DFT results

Compound  Symmetry  Method  Absorption cross section per unit volume of a small sphere in water from 400 to 700 nm [μm²/μm³]  Absorption cross section per unit volume of a small sphere in water from 700 to 1350 nm [μm²/μm³]
Sr2AgZn3Si4  P-4m2, #115  r2SCAN  13  6.2